With Stillinger-Weber (force field), we obtain for S2Se3TeZn6 [#156] a shear modulus (Hill average) of 33.97 GPa, a Young's modulus (Hill average) of 90.23 GPa, an elastic constant C11 of 147.0 GPa, an elastic constant C12 of 71.71 GPa, an elastic constant C13 of 57.46 GPa and an elastic constant C33 of 125.5 GPa.